Computed values

| Compound | Symmetry | Method | Result |
|---|---|---|---|
| monoclinic Br12Se2W3 | C2/m | an optimally tuned hybrid (PBE-based) | optimally tuned αSR 8.9 %; spread of the WF selected for tuning 3.00 Å² |
| tetragonal As2CaCu2Mg | P4/nmm | a calculation of effective masses (r2SCAN on HSE06's structure, without spin-orbit coupling) | minimum eigenvalue of the hole effective-mass tensor 0.16 m_e; hole effective mass in the heaviest direction 0.88 m_e; hole DOS mass 0.58 m_e; energy separation to the next band at the valence band maximum 0.00 eV; smallest energy separation to the next band among states near the valence band maximum 0.00 eV |
| cubic Dy4Ir7Sn6 | Im-3m | r2SCAN, quasi-harmonic to first order | r²SCAN orientation-averaged coefficient of linear thermal expansion at room temperature 8.9 10⁻⁶/K; r2SCAN average linear TEC in the range 300–1000 K 9.1 10⁻⁶/K; average Grüneisen parameter at room temperature (r2SCAN) 1.95; isochoric temperature derivative of pressure at room temperature from r2SCAN 4.03 MPa/K |
| orthorhombic GaHfPt2 | Cmcm | r²SCAN | theoretical density 15.96 g cm⁻³; energy of cohesion 6.18 eV atom⁻¹; DOS(EF) 0.219 per eV per atom |
| Zn2NCl | Pna21 | r2SCAN+rVV10 | bulk modulus 56 GPa |
| hexagonal CeGe2Ru3 | P6/mmm | GGA-PBE | E_f -0.42 eV atom⁻¹ |
| tetragonal As2Mn2Te3Zn4 | I-4m2 | r²SCAN | theoretical density 5.53 g cm⁻³; formation energy with respect to competing phases 14 meV per atom; energy of cohesion 2.72 eV atom⁻¹ |
| HoPd2Cu2In | Imm2 | the learned potential PET-OMat, at its own relaxed structure and not DFT's | relaxed volume (MLIP only) 16.96 Å^3/atom; energy of formation from structural optimisation using only a machine-learning force field -0.543 eV atom⁻¹; E_hull (ML potential only, no DFT relaxation) 6 meV per atom |
| orthorhombic Li2S3Si | Cmc21 | r2SCAN+rVV10 | bulk modulus 41 GPa |
| orthorhombic Cd2MgMnTe4 | Pnma | r2SCAN+rVV10 | mean atomic volume 33.6 Å^3/atom |
| hexagonal AlTi2 | P63/mmc | GGA-PBEsol | theoretical density 4.22 g cm⁻³; DOS(EF) 1.09 per eV per atom |
| tetragonal C2CaMn2 | I4/mmm | r²SCAN | E_f -0.09 eV atom⁻¹ |